Mg6ZnFeO8 [Cmmm] by r²SCAN+U shifted to the HSE06 gap -> onset of direct absorption at 1 per μm 4.58 eV, calculated onset above band gap 1.62 eV, onset of direct absorption at 10 per μm 5.51 eV, direct absorption at 589 nm 0.00 per μm, efficiency of an ideal solar cell 0.5 μm thick by direct absorption 0.1 %
Ca2 Cs3 H7 [Cmmm] by r²SCAN+rVV10 -> formation energy -0.49 eV per atom
Au1 Ba2 C1 Ir1 [P4/mmm] by DFT (r2SCAN) -> permittivity at 633 nm (ε1) -0.36, permittivity at 633 nm (ε2) 11
Ca2 Ge4 Ir1 Rh1 [Amm2] by DFT (r2SCAN) -> mean Bader charge (Ca) 1.39 e, mean Bader charge (Rh) -0.96 e, mean Bader charge (Ir) -1.29 e, mean Bader charge (Ge) -0.13 e